First-principles data

[hybrid DFT (HSE06)] Li2MgS2 (P-3m1): E_f = -1.49 eV/atom